* Pb2Bi2Ti4O13 (No. 44): r2SCANh calculated bandgap energy 1.71 eV
* Co2AlB2 (No. 65): DFT (r2SCAN) density ρ 6.25 g/cm3, energy relative to competing phases 69 meV/atom, atomization energy per atom 5.35 eV per atom, N(E_F) 0.36 per eV per atom